Calculated properties

CrTi2HfC2N2 in Cm, No. 8, Cm ordered phase, 42% dissimilar pairs | DFT-PBEsol | net moment 0.2 μB/atom
intermetallic Ta2CrMn3 in R-3m, No. 166, 120° magnetic order | DFT (LDA) | net moment 0.0 μB/atom
sodium aluminum iron oxide (Na2AlFeO4) in P2/m, No. 10 | hybrid DFT (HSE06) | net moment 0.0 μB/atom
rubidium manganese chloride (Rb2MnCl6) in Fm-3m, No. 225, AFM ↑↑↓↓ | DD-r2SCANH | net moment 0.0 μB/atom
intermetallic IrCo2PdGa4 in R-3m, No. 166 | GAM | net moment 0.2 μB/atom
samarium nickel ruthenium germanide (SmNiRuGe2) in I-4m2, No. 119 | MVS | net moment 1.2 μB/atom
intermetallic MnFeCoPd in I-4m2, No. 119 | DFT (LDA) (remark: not the ground state) | net moment 1.1 μB/atom
intermetallic FePt2Cd in P4/mmm, No. 123 | N12 | net moment 0.9 μB/atom
Nd2InGa in P4/mmm | PBEsol+SOC | net moment 1.8 μB/atom
cesium rubidium rhodium oxide (CsRb2RhO4) in I-4m2, No. 119, -1% uniaxial deformation along [001] | hybrid DFT (HSE06) | net moment 0.2 μB/atom
chromium vanadium molybdenum oxide (CrV2MoO6) in R3, No. 146, under biaxial strain of -2.4% in the (0001) plane, other dimensions fixed | DFT-PBEsol | net moment 0.0 μB/atom
corundum-type V2O3 in R-3c | HSE03 | net moment 0.8 μB/atom
nickel magnesium arsenide (NiMgAs) in F-43m, No. 216, keeping the NiZnAs lattice | DFT (r2SCAN) | net moment 0.0 μB/atom
NbAu6Ni in P4/mmm | vdW-DF2 (remark: doubtful: a missing or small moment may come from starting with too little spin, or none) | net moment 0.0 μB/atom
yttrium lutetium chromium oxide (YLuCr2O8) in I-4m2, No. 119, ferromagnetic (001) planes stacked antiferromagnetically | DFT-PBEsol | net moment 0.0 μB/atom
intermetallic FeIr6Cu in P4/mmm, No. 123 | DFT (r2SCAN) | net moment 0.6 μB/atom
Ba2Fe2OSe2Cl2 in I4/mmm, No. 139 | DFT (LDA) | net moment 0.9 μB/atom
intermetallic Mn2RuSn in F-43m, No. 216, AFM ↑↑↓↓ | WC | net moment 0.0 μB/atom
intermetallic RuCoCuAl in P4mm, No. 99, strained +2.25% in shear between [001] and [110] | HSE12s (remark: doubtful: the run may have ended in a false, metastable or unconverged electronic or spin state) | net moment 0.7 μB/atom
iron platinum nickel nitride (Fe2PtNiN) in P4/mmm, No. 123, at a pressure of 10 GPa | PBEsol+SOC | net moment 1.2 μB/atom
strontium iron cobalt carbide (Sr6FeCoC8) in P-1, No. 2, keeping the Ba6FeCoC8 lattice | DFT-PBEsol | net moment 0.1 μB/atom
iron(II) pyrophosphate in C2/m, No. 12, -0.5% uniaxial deformation along [010] | DFT (r2SCAN) | net moment 0.7 μB/atom
intermetallic AlCrRh4Ga2 in P4/mmm, No. 123, at a pressure of 6 GPa | DFT (r2SCAN) | net moment 0.0 μB/atom
chromium diarsenide in Pnnm, No. 58, AFM ↑↑↓↓ | DFT-PBEsol | net moment 0.0 μB/atom